{"formula": "PbTe2", "sg": "No. 166", "xc": "r2SCAN, with independent particles", "365 nm k value of the film": 2.17, "film refractive index at 365 nm": 2.40}
{"formula": "Fe2Co3Ga", "sg": "No. 164", "xc": "r2SCAN, with independent particles", "365 nm k value of the film": 3.31, "film refractive index at 365 nm": 2.37}
{"formula": "Bi16O25", "sg": "No. 121", "xc": "r2SCAN with the gap of HSE06, with independent particles", "365 nm k value of the film": 0.25, "film refractive index at 365 nm": 2.76}